Calculated properties

At the hybrid DFT (HSE06) level, S3 Se1 Sn4 (No. 8) (remark: doubtful: it includes the strain energy of another functional's geometry) shows a ΔE_mix vs. I4/m SnS and I4/m SnSe of 3.533 meV per atom.